Simulation summary

crystal & symmetry & system & method & remark & result \\
\hline
HZO & Pc & ($\mathrm{C_{O}}$ + $\mathrm{Va_{O}}$) complex, polar orthorhombic phase, Hf and Zr in alternate (001) planes, charge +3, spin 1/2, on the O site with 1 Hf and 2 Zr at a mean 2.11 Å and the O site with 2 Hf and 1 Zr at a mean 2.11 Å, about C1 symmetry, nucleus: Hf with 5 O at 2.05 to 2.11 Å and 1 C at 2.19 Å, 2.19 Å from the atom with the most spin & HSE06 & - & Voronoi spin population of the atom 0.044 electrons; s-orbital spin population in the atom's PAW sphere 0.003 electrons; atomic p spin population ρ$_p$ (PAW sphere) 0.008 electrons; d-orbital spin population in the atom's PAW sphere 0.031 electrons \\
intermediate in the gas-phase exchange of ligands between TaF5 and AlCl3 to give TaClF4 and AlCl2F & - & spin singlet, original and newly formed bonds coexisting & r²SCAN-D4//ωB97X-D3(BJ) & not checked against measurements & ΔH_298 with respect to the isolated reactants -126.3 kJ mol⁻¹ \\
gas-phase reaction BiMe2(NiPr2) → BiMe2 + NiPr2 & - & - & a collision-limit estimate on PBE0-D3(BJ) & not checked against measurements & log10 of the upper-bound first-order rate constant (s⁻¹) in the high-pressure limit at 200 °C 1.7; log10 of the upper-bound first-order rate constant (s⁻¹) in the high-pressure limit at 300 °C 4.8; log10 of the upper-bound first-order rate constant (s⁻¹) in the high-pressure limit at 400 °C 7.0 \\
monoclinic HfO2 & P21/c & interstitial Hf, charge 0, atom: Hf with 6 O at 2.11 to 2.73 Å and 3 Hf at 2.58 to 2.85 Å, part of the defect & PBEsol ΔSCF on r²SCAN geometries & such values missed their lab check, which had only other elements; the frozen core may make Hf's shifts 10 to 20% too large & Hf 4f core-level binding energy shift from the defect-free crystal -2.73 eV \\
single Fe atom on free-standing ML 1H-WSe$_2$ with one empty Se column & - & - & rev-vdW-DF2 on r²SCAN+rVV10 geometries & the same calculation in r2SCAN+rVV10 missed its lab check & binding strength at the deepest site, measured from the isolated atom (positive if bound) 3.51 eV; transition-state energy relative to the isolated atom, for passage through the sheet -1.96 eV; energy at the most stable site relative to an adatom on the pristine sheet -1.98 eV; relative energy of the pass-through transition state (zero: adatom on pristine sheet) -0.42 eV \\
non-crystalline In–Ga–Zn oxide with [In]:[Ga]:[Zn] = 4:2:3 & - & O atom (bonded to 1 Ga and 3 Zn; 2.64 Å from the defect) at an O vacancy holding one H (charge -1; as H on metal; the missing O was bonded to 1 In, 1 Ga and 2 Zn; nearest metals Zn at 1.6 Å, In at 2.0 Å, In at 2.2 Å, Zn at 2.3 Å and Ga at 3.0 Å) & r2SCAN & such values missed their lab check; a learned potential made the glass; it may ionize in a larger cell; metals trap two of the electrons, and in HSE06 such forms are almost never as stable as charge +1 & ¹⁷O C_Q 3.84 MHz; EFG asymmetry parameter η 0.36 \\
gas-phase ion-pair formation e⁻ + ZnMe(SiCl3) → Zn(SiCl3)⁺ + CH3⁻ + e⁻ & - & - & ωB97M-V//ωB97X-D3(BJ) & not checked against measurements & 0 K thermochemical limit for the reaction 10.24 eV \\
3C-SiC (F-43m) with B on 6.25% of the Si sites (3.0×10²¹ cm⁻³) & - & periodic array of neutral dopants, at the undoped r2SCAN lattice, no spin-orbit coupling & LAK on r²SCAN geometries & not checked against measurements & scattering potential of the dopant for valence band holes (product of cell volume and r.m.s. matrix element, wave vector change 1.02 Å⁻¹, 0.17 eV from the band edge) 32 eV Å³ \\